Simulation summary

HSE06 hybrid DFT predicts that oxygen-vacancy–fluorine complex near the interface of an amorphous HfO2 film on amorphous SiO2 (depth in a-HfO2 = 1.2 Å, relative to interface 1) (remark: one site in one model; a nearby site is lower; a lower state of another sort isn't counted; a lower structure may be missing; includes a wider rearrangement of the stack; not checked against measurements) has an E_b(F) referenced to F interstitial 4.7 Å inside a-HfO2, bound > 0, E_F = E_V of a-HfO2 of 1.99 eV.